Computed values

## manganese iron silicide MnFeSi2 (space group P21)
r²SCAN results
gravimetric F2 uptake in the first step: 17.1 %